DFT results

* GeSe2 glass, reaction Se-Se + H2 → Se-H + H-Se of one molecule with one Se-Se bond, at one 2.41 Å bond picked for a low transition state, with the attacked Se bonded to 1 Ge and 1 Se, and the leaving Se to 1 Se and 1 Ge at an angle of 96° to the bond: PBE0-D3(BJ) on r2SCAN+rVV10 geometries (remark: a learned potential made the glass) theoretical Eg(Γ) before the molecule arrives 2.39 eV, theoretical zone-centre energy gap of the cell before the neighbouring molecule reacts 2.39 eV, theoretical Eg(Γ) at the transition state 1.94 eV, theoretical zone-centre energy gap of the cell at the product geometry 2.54 eV
* rhombohedral Bi2Te3, point defect Zr_Bi: r2SCAN+rVV10 d_min(Zr–Te), q = +1 2.93 Å, Zr dopant offset from the lattice site at q = +1 0.19 Å
* Pt2Si (I4/mmm), isolated [100] wire in vacuum, 0.77 nm in diameter,, 12 atoms per repeat, as Pt8Si4, 300 K, current along the wire: PBEsol + non-self-consistent spin-orbit coupling on rescaled r2SCAN geometries (remark: not checked against measurements; very sensitive to the Fermi level) ballistic conductance Gb 2.34 G₀, ballistic electrical conductance divided by cross-section area 0.389 ×10¹⁵ S/m², ballistic conductance per unit area relative to bulk 0.809, conductivity relative to bulk at the same constant relaxation time 0.181
* gas-phase ligand-exchange reaction HfH3(CH3O) + SiH4 → HfH4 + SiH3OCH3: ωB97M-V//ωB97X-D3(BJ) κ_Eck at 100 °C for the highest-lying TS 1, κ_Eck at 200 °C for the highest-lying TS 1, κ_Eck at 300 °C for the highest-lying TS 1, κ_Eck at 400 °C for the highest-lying TS 1
* amorphous Si52N56H16 (a model of Si-rich SiN:H at 13 at.% H concentration), reaction Si-H + NH3 → Si-NH2 + H2 of one molecule with one Si-H bond, at one 1.48 Å bond picked as typical, with the attacked Si bonded to H at 1.48, N at 1.75, N at 1.76 and Si at 2.25 Å, and the leaving H to 1 Si: PBE0-D3(BJ) on r2SCAN+rVV10 geometries (remark: the glass is a bond-switching model) theoretical Eg(Γ) before the molecule arrives 4.09 eV, theoretical zone-centre energy gap of the cell before the neighbouring molecule reacts 4.09 eV, theoretical Eg(Γ) at the transition state 4.05 eV, theoretical zone-centre energy gap of the cell at the product geometry 4.14 eV
* amorphous In-Zn-O with In:Zn = 1:2, O atom (neighbours Zn at 1.96 Å (which has 4 O), In at 2.15 Å (5 O), In at 2.15 Å (4 O), Zn at 2.21 Å (5 O); 2.2 Å from the defect) at an O vacancy (charge +2; the missing O was bonded to 1 In and 3 Zn; nearest metals Zn at 2.0 Å, Zn at 2.1 Å, Zn at 2.5 Å, In at 2.8 Å and In at 2.9 Å), 1 eV broadening, energy scale calibrated to ZnO's measured peak: r2SCAN with a full core hole (remark: not checked against measurements; a learned potential made the glass; includes a lasting rearrangement of the glass) O K-edge σ_abs at peak 1 of 4 0.83 Mb, O K-edge XAS peak cross-section (peak 2 of 4) 0.74 Mb, maximum cross-section of the 3rd of 4 peaks in the O K-edge absorption spectrum 0.93 Mb, oxygen K-edge X-ray absorption cross section at peak 4 of 4 0.40 Mb
* wurtzite GaN with Ca on 12.5% of the cation sites and Ge on 12.5% of the cation sites, stress-free, one quasi-random Ga36Ca6Ge6N48 cell, single domain: PBEsol (remark: the same calculation in r2SCAN+rVV10 missed its lab check) piezoelectric coefficient d33 4.2 pm/V, piezoelectric coefficient d31 -2.0 pm/V, piezoelectric coefficient d15 -4.2 pm/V, clamped-film piezoelectric coefficient d33,f along c 2.91 pm/V
* lone Ni atom adsorbed on Au(111) with both in-plane lattice constants expanded by 1.5%: transition-state theory on PBEsol with r2SCAN+rVV10's prefactor (remark: not checked against measurements; the prefactor is assumed, and may be tenfold off) site-exchange rate per path with a top-layer atom, 25 °C 0.079 s⁻¹, site-exchange rate per path with a top-layer atom, 100 °C 44 s⁻¹, site-exchange rate per path with a top-layer atom, 250 °C 59000 s⁻¹, site-exchange rate per path with a top-layer atom, 400 °C 3.2e+06 s⁻¹